compound & space group & system & method & DOS near EF (about ±0.4 eV) [states/eV per atom] \\
\hline
hexagonal MgPd₃Au₃ & P6₃/m, #176 & - & r2SCAN+SOC & 0.311 \\
HfRh6Ge3P & P-6m2 & - & r2SCAN+rVV10 & 0.445 \\
tetragonal VIr₆Rh & P4/mmm, #123 & - & DFT (r2SCAN) & 0.884 \\
trigonal Zr₂Si (dizirconium silicide) & P31m, #157 & Al(Si) (site 1 of 2), 1 in 9 & DFT (r2SCAN) & 0.807 \\